crystal  space group  system  theory  remark  result
(01-12) surface of InF₃  -  ligand transfer F* + Hhfac → hfac* + HF, which hands hfac to a top In atom (originally bonded to 6 F), 1.17 nm² slab cell  r2SCAN+rVV10  the product has a lower form  ZPE(separated products) − ZPE(separated reactants) -0.11 eV
monoclinic ZrO₂  -  Fe_Zr defect, charge +1, spin 5/2, about C1 symmetry, nucleus: O with 1 Fe at 1.96 Å and 3 Zr at 2.19 to 2.56 Å, 1.96 Å from the atom with the most spin  PBEsol on HSE06 geometries  not a gapped ground state in this method  a_iso(¹⁷O) -3.43 MHz; oxygen-17 anisotropic hyperfine constant b, defined by A∥ = a + 2b 1.52 MHz; ¹⁷O nuclear quadrupole coupling e²Qq/h -3.28 MHz; ∫(ρ↑ − ρ↓) dV over the atom's Voronoi cell 0.087 electrons
AlN  P63mc  cleavage through a sheet of interstitial Li in the (10-10) plane, wurtzite structure, 1.62 Li per nm² or 1 per 4 primitive cells of the plane, neutral cell, cut between atomic planes 1.79 Å apart, with Al and N outermost on both sides  r2SCAN  -  maximum atomic moment m_max at a rigid cleavage opening of 1.4 Å 0.04 μB; maximum atomic moment m_max at a rigid cleavage opening of 2.2 Å 0.05 μB; maximum local magnetic moment at large rigid separation 0.06 μB
single Ir adatom at an Ge-substituted B-type step of Ir(111), with every second edge atom replaced by Ge  -  -  PBEsol  the same calculation in r2SCAN+rVV10 missed its lab check on barriers; the adatom is metastable, as it's lower once it enters or rearranges the surface; the added element's arrangement is assumed  terrace hopping barrier, upper terrace 0.349 eV; edge-diffusion activation barrier at the lower step edge (hop mechanism) 0.988 eV; activation energy for hopping down over the step edge, starting at the upper edge 0.731 eV; saddle-point energy for hopping down the step relative to the terrace-diffusion saddle point 0.016 eV; step-edge exchange barrier for downward transport, referenced to the adatom at the upper edge 0.126 eV; ΔEES for the exchange mechanism, ETS(descent) − ETS(terrace) -0.590 eV
InGaZnO₄ (amorphous, quench rate = 3 K/ps)  -  O atom (bonded to 3 Ga; 3.38 Å from the defect) at interstitial H (charge -1; as H on metal; nearest metals Ga at 1.6 Å, Zn at 2.0 Å, Zn at 2.4 Å, Ga at 3.1 Å and Zn at 3.1 Å)  r2SCAN  not checked against measurements; a learned potential made the glass; usually not the lowest form at this charge; without the cell's charged background, about 0.2 eV higher per unit of positive charge; with the core hole its sign may differ  initial-state O 1s binding energy relative to the average for oxygen in the defect-free film -0.04 eV; initial-state contribution to the O 1s binding energy shift, referenced to the same atom with no defect present -0.24 eV
amorphous-phase In₂O₃  -  O atom (bonded to 4 In; 2.95 Å from the defect) at interstitial H (charge -1; as a hydroxyl; nearest metals In at 2.6 Å, In at 2.7 Å, In at 3.0 Å, In at 3.1 Å and In at 3.2 Å)  r2SCAN  not checked against measurements; a learned potential made the glass; it may ionize in a larger cell; metals trap two of the electrons, and in HSE06 such forms are almost never as stable as charge +1; includes a lasting rearrangement of the glass; without the cell's charged background, about 0.2 eV higher per unit of positive charge; with the core hole its sign may differ  initial-state O 1s binding energy relative to the average for oxygen in the defect-free film 0.41 eV; initial-state contribution to the O 1s binding energy shift, referenced to the same atom with no defect present -0.38 eV
trigonal Te  -  Siᵢ defect  r2SCAN+rVV10  -  nearest-neighbour distance dNN of Si (neighbour: Te), charge +2 2.53 Å; nearest-neighbour distance dNN of Si (neighbour: Te), charge +1 2.45 Å; nearest-neighbour distance dNN of Si (neighbour: Te), charge 0 2.48 Å
β-Si₃N₄  -  (P_Si + V_Si) complex, charge -3, Cs symmetry, local vibrational mode: the highest of 3 found about its light atoms, mainly a stretch of N-P  r2SCAN  further local modes may be missing  mode kinetic energy fraction on N at 1.50 Å from the defect's P 0.79; KE(defect P)/KE(mode) 0.16
gas-phase ion-pair formation e⁻ + NbF4(NHMe) → NbF4⁻ + NHMe⁺ (rearranged) + e⁻  -  -  ωB97M-V//ωB97X-D3(BJ)  not checked against measurements  thermochemical threshold Eth(0 K) 7.52 eV
gas-phase reaction Rh(allyl)3 → Rh(allyl)2 + allyl  -  -  a collision-limit estimate on CCSD(T)//PBE0-D3(BJ)  not checked against measurements; the program warned about an electronic state  upper-bound log10 k(p→∞) at 200 °C, with k in s⁻¹ -5.5; upper-bound log10 k(p→∞) at 300 °C, with k in s⁻¹ -1.1; upper-bound log10 k(p→∞) at 400 °C, with k in s⁻¹ 2.0
the reaction MoO2I2(g) + 2 SiH4(g) → Mo(s) + 2 SiO(g) + 4 H2(g) + 2 I(g)  -  -  rev-vdW-DF2  this method missed its lab check, putting depositions too far uphill  electronic energy change of the reaction, ΔE 5.44 eV; reaction Gibbs energy at 200 °C with all gaseous species at partial pressures of 1 bar 2.49 eV; reaction Gibbs energy at 300 °C with all gaseous species at partial pressures of 1 bar 1.91 eV; reaction Gibbs energy at 400 °C with all gaseous species at partial pressures of 1 bar 1.33 eV
gaseous Ni(C2H4)(CO)2  -  name: dicarbonyl(ethylene)nickel  r2SCAN-D4//ωB97X-D3(BJ)  not checked against measurements  vertical electron affinity 0.32 eV; EA (adiabatic) 0.56 eV; vertical photodetachment energy of the anion 0.64 eV
the aqueous cleavage of the Si-O bond of Si(OSiH3)(OH)2-OH (a cluster model of SiO2) by HF2⁻  -  3 further explicit waters, etchant at 1 mol/L, associative path  ωB97M-V/SMD//B3LYP-D4  this method missed its lab check  Gibbs energy change ΔG for forming the prereaction complex from the separated reactants at 25 °C 2.7 kJ mol⁻¹; G_rel of the Si–F bond-forming, H-transfer transition state TS1 (25 °C, zero at separated reactants) 46.1 kJ mol⁻¹; Gibbs free energy of the first intermediate (adduct) relative to the separated reactants at 25 °C 28.2 kJ mol⁻¹; G(TS2, 2 H transfers) − G(separated reactants) at 25 °C 39.7 kJ mol⁻¹; Gibbs energy ΔG of the 2nd intermediate (addition complex) relative to the infinitely separated reactants at 25 °C 26.3 kJ mol⁻¹; ΔG(TS3, Si–O cleavage) vs. separated reactants at 25 °C 28.9 kJ mol⁻¹
AlMeCl2 adsorbed on bare α-Al2O3(0001)  -  coverage 0.73 × 10¹⁴ cm⁻², molecular state  r2SCAN+rVV10  -  surface deformation energy 2.33 eV; adsorbate strain energy (distortion/interaction analysis) 3.52 eV; interaction energy of adsorbate and substrate frozen in their adsorbed geometries -10.88 eV; nonlocal vdW term of the adsorption energy -0.44 eV
Ta((CH3)3CN)(NH3) adsorbed on N-terminated ε-TaN(10-11)  -  -  rev-vdW-DF2  -  d(Ta_ads–N_surf), shortest 2.02 Å; d_min(Ta_ads-Ta_surf) 2.79 Å; d(H_ads–Ta_surf), shortest 2.22 Å; d(N_ads–Ta_surf), shortest 2.25 Å; longest C-C bond length in the adsorbate 1.55 Å; d_max(Ta-N) within the adsorbate 2.31 Å
polar orthorhombic (Pca21) ZrO2 with Y on 6.25% of the cation sites, Sc on 6.25% of the cation sites and compensating vacancies on 3.12% of the O sites  -  stress-free, one quasi-random Zr28Y2Sc2O62 cell, single domain, axis 1 the long one and 3 along the polarization as counted from fluorite  PBEsol  not checked against measurements; a more distorted form of the stress-free polar phase is lower  piezoelectric charge coefficient (d33) -1.7 pm/V; piezoelectric charge coefficient (d31) 1.5 pm/V; piezoelectric charge coefficient (d32) -4.0 pm/V; piezoelectric charge coefficient (d15) 0.3 pm/V; piezoelectric charge coefficient (d24) 12.1 pm/V; film piezoelectric modulus d33,f under substrate clamping, along c -2.64 pm/V
fluorinated wurtzite ZnO(10-10), with 11.9 F per nm²  -  reaction Zn(OCH3)* + F* + CH3OH(g) → Zn(OCH3)2* + HF(g) at a top Zn atom (originally bonded to 4 F and 1 O), 1.34 nm² cell  r2SCAN+rVV10  not checked against measurements; the surface is metastable, as it has a lower form  ΔE_rxn for the ligand-uptake step 0.06 eV
bond scission in a free CoCl₂(C₂H₄) molecule to form CoCl₂ and C₂H₄  -  -  ωB97M-V//ωB97X-D3(BJ)  not checked against measurements  bond strength (BDE, 0 K) 0.53 eV
Si(111) terminated with one H per outermost Si atom  -  etch step (*Si)3SiF + HF(g) + H2O(g) → (*Si)2SiF2 + *SiH + H2O(g) (HF breaking the Si-Si back bond, with H2O as the proton's relay), 1.15 nm² slab cell  transition-state theory on HSE06-D3(BJ)//r2SCAN+rVV10  r2SCAN+rVV10 missed its lab check on barriers; a lower path may exist; other bonds change too  log10(k/s⁻¹) from the adsorbed state at 25 °C -23.0; log10(k/s⁻¹) from the adsorbed state at 250 °C -8.4; log10(k/s⁻¹) from the adsorbed state at 600 °C -0.6
HfO2  Pca21  vacancy of O, charge -1, spin 1/2, on the O site with 4 Hf at a mean 2.18 Å, about C1 symmetry, nucleus: Hf with 6 O at 2.10 to 2.22 Å, 3.31 Å from the atom with the most spin  DD-PBE0 on HSE06 geometries  hardly checked against measurements for such a metal; the electron may be partly the host's own; the orbital term is left out, and may be large; the isotropic part lacks core polarization  Hf-177 isotropic HFCC -18.8 MHz; ¹⁷⁷Hf dipolar HFC A_dip (A∥ = A_iso + 2A_dip) 5.40 MHz
one Co atom on substrate-free monolayer 1H-WSe₂ with one vacant W site  -  where the adatom comes to rest from above, 2D periodic sheet model with 80 atoms  r2SCAN+rVV10  -  E_HOMO vs. vacuum level on the side with the atom -4.98 eV; LUMO level, with the atom-side vacuum level as zero -4.45 eV
B at an interstitial site of the Σ5(210)[001] STGB in Al₃Sc (L12 structure)  -  solute coverage 2.68 atoms/nm²  r2SCAN + Landauer transport  this method missed its lab check on pure metals' clean boundaries; the solute changed the boundary's structure; may not be converged  ΔRA relative to the clean boundary 0.44 fΩ m²; RA 1.97 fΩ m²; mean electron reflectivity 53.2 %; areal Landauer conductance 0.2696 ×10¹⁵ S/m²
Hf1 O4 Zr1  Pc  Ge_Hf defect, polar orthorhombic phase, Hf and Zr in alternate (001) planes, charge -1, spin 1/2, about C1 symmetry, nucleus: Hf with 7 O at 2.07 to 2.26 Å, 3.49 Å from the atom with the most spin  HSE06  this charge is never the stable one; the isotropic part lacks core polarization  Hf-177 isotropic HFCC 7.45 MHz; ¹⁷⁷Hf dipolar HFC A_dip (A∥ = A_iso + 2A_dip) 0.93 MHz
reactant complex of the gas-phase ligand exchange MoO2I2 + SiH3N(CH3)2 → MoO2(N(CH3)2)I + SiH3I  -  spin singlet  ωB97M-V//ωB97X-D3(BJ)  not checked against measurements  relative enthalpy at 298 K (vs. separated reactants) -50.0 kJ mol⁻¹